near-interface trivalent germanium (two Ge back bonds, one O back bond), Al2O3 on Ge(001) (0.9 Å into the Ge from interface 1, the upper (001) face of Ge against Al2O3, total charge 0, reaction: Ge• + HCl → Ge-Cl + H) was studied in LC-ωPBE (remark: one path at one site in one model; the released atom ends up bonded, not free; not checked against measurements), where its energy barrier from the initial state to the transition state equals 0.33 eV, its reverse reaction barrier equals 1.23 eV and its reaction energy, ΔE equals -0.90 eV. a regular Ge-O bond near the interface of GeO2 on Ge(001) (1.4 Å into the amorphous GeO2 from interface 1, total charge 0, reaction: among the atoms of Ge-O + H2O, a step that breaks Ge-O and O-H and forms Ge-O and O-H) was studied in HSE06 (remark: one path at one site in one model; a more direct path may be much lower; more than one step, with one saddle converged; not checked against measurements), where its energy barrier from the initial state to the transition state equals 0.70 eV and its reverse reaction barrier equals 0.39 eV. a missing oxygen atom near the interface of o-Hf0.5Zr0.5O2(100) on a-SiO2 (5.9 Å into the orthorhombic Hf0.5Zr0.5O2 from interface 1, total charge +2, reaction: H in the O vacancy + H on a nearby anion → the vacancy + H2) was studied in HISS (remark: one path at one site in one model; the reactants have a lower arrangement; not checked against measurements), where its energy barrier from the initial state to the transition state equals 1.05 eV and its reaction energy, ΔE equals 0.90 eV. the nitrogen dangling bond backed by two silicon atoms in the vicinity of the interface between a nitrided SiO2 film and (110)-oriented silicon (0.3 Å into the amorphous SiO2 from interface 2, total charge -1, reaction: N-H + H in a bond of the channel → bare N + H2) was studied in r²SCAN (remark: one path at one site in one model; the bonds that change differ from those named; not checked against measurements), where its energy barrier from the initial state to the transition state equals 1.22 eV, its reverse reaction barrier equals 0.71 eV and its reaction energy, ΔE equals 0.51 eV. a Ge dangling bond back-bonded to three Si atoms near the SiO2/relaxed Si0.75Ge0.25(001) interface (0.5 Å into the Si0.75Ge0.25 from interface 2, total charge 0, reaction: Ge• + HCl → Ge-Cl + H) was studied in HSE06 (remark: one path at one site in one model; the released atom ends up bonded, not free; not checked against measurements), where its energy barrier from the initial state to the transition state equals 0.95 eV, its reverse reaction barrier equals 0.84 eV and its reaction energy, ΔE equals 0.12 eV. an N dangling bond (backed by three Ga) near the interface of SiO2 on the polar faces of Al0.25Ga0.75N (0.9 Å into the Al0.25Ga0.75N from interface 2, the N face, (000-1), of Al0.25Ga0.75N against SiO2, total charge 0, reaction: N-H → bare N + H on a nearby anion) was studied in RPBE (remark: one path at one site in one model; not checked against measurements), where its energy barrier from the initial state to the transition state equals 1.02 eV, its reverse reaction barrier equals 0.29 eV and its reaction energy, ΔE equals 0.73 eV. a near-interface O vacancy in SiO2/4H-SiC(11-20) (5.0 Å into the amorphous SiO2 from interface 1, total charge 0, reaction: Si-Si + H2 → Si-H + H-Si) was studied in HSE06 (remark: one path at one site in one model; not checked against measurements), where its energy barrier from the initial state to the transition state equals 1.92 eV, its reverse reaction barrier equals 3.05 eV and its reaction energy, ΔE equals -1.13 eV. regular Al–O bond, near-interface, Al2O3 on Si(001) (1.8 Å into the amorphous Al2O3 from interface 1, the upper (001) face of Si against Al2O3, total charge 0, reaction: Al-O + H2O → Al-OH + H-O) was studied in HISS (remark: one path at one site in one model; an end point may not be fully relaxed; more than one step, with one saddle converged; the path dips below its start; not checked against measurements), where its energy barrier from the initial state to the transition state equals 0.25 eV. Within HISS, a Si dangling bond back-bonded to three Si atoms near the HfSiO4/Si(001) interface (0.5 Å into the Si from interface 2, the lower (001) face of Si against HfSiO4, total charge 0, reaction: Si-F + H2O → Si-OH + HF) (remark: one path at one site in one model; an end point may not be fully relaxed; not checked against measurements) is found to have an energy barrier from the initial state to the transition state of 0.63 eV, a reverse reaction barrier of 0.67 eV and a reaction energy, ΔE of -0.04 eV. near-interface V_O, SiO2 on Si-strained Si0.5Ge0.5(001) (0.9 Å into the Si0.5Ge0.5 from interface 1, total charge 0, reaction: among the atoms of Si-Si + NH3, a step that breaks N-H and forms Si-H) was studied in RPBE (remark: one path at one site in one model; a more direct path may be much lower; not checked against measurements), where its energy barrier from the initial state to the transition state equals 0.63 eV and its reverse reaction barrier equals 0.73 eV. a regular O atom near the interface of amorphous SiO2 on rutile SnO2(101) (5.8 Å into the amorphous SiO2 from interface 1, total charge +1, reaction: O-H → H on another O, sought towards the channel's middle) was studied in HISS (remark: one path at one site in one model; not checked against measurements), where its energy barrier from the initial state to the transition state equals 0.63 eV, its reverse reaction barrier equals 1.13 eV and its reaction energy, ΔE equals -0.50 eV. Within r²SCAN+rVV10, a regular Ga-O bond near the interface of amorphous SiO2 on β-Ga2O3(-201) (0.0 Å into the β-Ga2O3 from interface 1, total charge 0, reaction: Ga-O + HF → Ga-F + H-O) (remark: one path at one site in one model; a route with other bond changes is lower; may include a change elsewhere in the stack; not checked against measurements) is found to have an energy barrier from the initial state to the transition state of 1.07 eV and a reverse reaction barrier of 0.96 eV. Within HISS, O vacancy close to the Ge(001)/SiO2 interface (0.5 Å into the amorphous SiO2 from interface 1, total charge +1, reaction: Si-H-Ge → Si-Ge + H on a nearby anion) (remark: one path at one site in one model; not checked against measurements) is found to have an energy barrier from the initial state to the transition state of 1.91 eV. Within HISS, a Si dangling bond back-bonded to three Si atoms near the HfO2/Si(001) interface (0.7 Å into the Si from interface 2, the lower (001) face of Si against HfO2, total charge 0, reaction: Si-H → H in one of that atom's back bonds) (remark: one path at one site in one model; the same calculation in HSE06 missed its lab check) is found to have an energy barrier from the initial state to the transition state of 1.43 eV. a dangling bond on an N atom bonded to two Si, near Si3N4/polar-Al0.25Ga0.75N interfaces (2.4 Å into the amorphous Si3N4 from interface 2, the N face, (000-1), of Al0.25Ga0.75N against Si3N4, total charge 0, reaction: N-H + H′2 → N-H′ + HH′) was studied in HSE06 (remark: one path at one site in one model; an end point may not be fully relaxed; more than one step, with one saddle converged; not checked against measurements), where its energy barrier from the initial state to the transition state equals 1.13 eV.